Simulation summary

ωB97M-V/SMD//B3LYP-D4 run on F⁻-mediated scission of Si-N in SiF2-NH of ring SiF2NH(SiH2NH)3 (cluster model for silicon nitride) in water, microsolvated by 3 extra waters, 1 mol/L etchant, associative route (remark: this method missed its lab check) finished: electronic energy of the third transition state relative to the separated reactants (Si-F forms) = -28.4 kJ/mol, electronic energy of the fourth intermediate relative to the separated reactants (adduct) = -83.8 kJ/mol, electronic energy of the fourth transition state relative to the separated reactants (Si-N breaks) = -58.2 kJ/mol, electronic energy of the product complex relative to the separated reactants = -114.0 kJ/mol